SrCaSi in Pnma | DFT (r2SCAN) | G-modulus 25 GPa | Young's modulus 61 GPa
monoclinic ordered TiGe0.5Si0.5 in P21/m | DFT (r2SCAN) | G-modulus 91 GPa | Young's modulus 227 GPa